Ni3Zn3Pb2 (space group Pmm2) | GGA-PBE | heat of formation: 0.07 eV per atom
CaLa2Se4 (space group I-42d) | r²SCAN | heat of formation: -2.33 eV per atom
YHF2 (space group P4/mmm) | MS2 | heat of formation: -2.82 eV per atom
Hf3CoNiSi3 (space group Amm2) | GGA-PBE | heat of formation: -0.86 eV per atom
Sc2GaIn3N6 (space group Cm) | LDA (remark: doubtful: it includes the strain energy of another functional's geometry) | heat of formation: -0.77 eV per atom
PbO (space group P42/mmc) | revPBE (remark: doubtful: it includes the strain energy of another functional's geometry) | heat of formation: -0.59 eV per atom [measured: PbO (α, tetragonal, P4/nmm): formation enthalpy = -219 kJ/mol, or -1.13 eV/atom]
Sc4CN3 (space group Pm-3m) | PET-MAD-S 1.6 (machine-learned potential) | heat of formation: -1.74 eV per atom
GeNb2O6 (space group R3) | r²SCAN (remark: doubtful: it includes the strain energy of another functional's geometry) | heat of formation: -2.52 eV per atom
PtIrGeSi (space group Pm) | PET-OMat-S (machine-learned potential) | heat of formation: -0.55 eV per atom
CuHf (space group Pm-3m) | RPBE | heat of formation: -0.07 eV per atom
CrNbC2 (space group P-6m2) | GGA-PBE | heat of formation: -0.04 eV per atom
AuAgSn3 (space group C2) | GGA-PBE (remark: doubtful: it includes the strain energy of another functional's geometry) | heat of formation: 0.02 eV per atom